Ba3CuZn3 in C2/m, (20-1) surface by r²SCAN -> E_ad of H using r²SCAN -0.53 eV